DFT results

compound & symmetry & expt. & functional & remark & result \\
\hline
monoclinic Mg$_6$TeS$_5$ & #8 & - & DFT-LDA & doubtful: it includes the strain energy of another functional's geometry & formation energy -1.4 eV/atom \\
trigonal Mg$_3$AuCu$_2$ & #164 & - & GGA-PBEsol & - & volume 16 Å³/atom \\
monoclinic HfZrTi$_2$Si$_4$ & #6 & - & r2SCAN meta-GGA & - & volume 16 Å³/atom \\
hexagonal Be$_2$Ti & #191 & Be2Ti (Fd-3m): band gap 0 eV (a metal, no gap) & HSE06 hybrid DFT & - & calculated band gap 0.0 eV \\